| formula | space group | functional | remark | calculated VBM–CBM gap [eV] |
|---|---|---|---|---|
| Na5ErMo4O16 | I41/a | r2SCAN | 4f levels left out | 4.2 |
| NbAlBaO₅ | C2/c | HSE06 | - | 4.5 |
| Au₇Cu₅Ba | Imm2 | HSE06 | - | 0.0 |
| NiCo2O4 | Imma | r2SCAN+U | - | 2.2 |
| C₂₀H₂₈CuN₁₀O₈ | P1̄ | HSE06 | - | 4.2 |
| InCuSrP₂ | C2/m | HSE06 | - | 0.9 |
| NpLi₃Sb₂Se₆ | C2/m | HSE06 | - | 1.8 |
| Ag₂Y₅Si₂ | Cmce | r2SCAN | - | 0.0 |
| K₃TeI₇ | Cm | r2SCAN+rVV10 | - | 1.9 |
| Rb₇GdFe₆O₃₄P₈ | P1̄ | HSE06 | - | 3.7 |
| LiHfNiGa | F-43m | HSE06 | - | 1.1 |
| ZrZnGa2 | P4/mmm | r2SCAN | - | 0.0 |
| Y3Rh3Ga | Cmcm | r2SCAN | - | 0.0 |
| Ag₂Cs₃Br₂Cl₃ | I4/mmm | HSE06 | - | 3.1 |
| EuHfP₂O₈ | C2/m | HSE06 | - | 3.0 |
| C₃₀H₁₈N₄O₆ | P1 | HSE06 | - | 2.6 |
| SrSnO2 | Pmmn | GW (G₀W₀@r2SCAN) | - | 2.4 |
| SnAu₆Ag₂ | C2/m | HSE06 | - | 0.0 |
| KC2O2N5 | P-1 | HSE06 | - | 3.4 |
| PdRh₃Ge₂ | Pmc2₁ | r2SCAN | - | 0.0 |
| V₂Mg₂BaO₈ | I4₁/acd | r2SCAN | - | 4.0 |
| Yb₂SbI | R3̄m | r2SCAN+rVV10 | - | 0.0 |
| Zr₃HfO₈ | I4̄2m | GW (G₀W₀@r2SCAN) | - | 6.2 |
| MnP₂O₇ | P2₁/c | r2SCAN+U | - | 1.8 |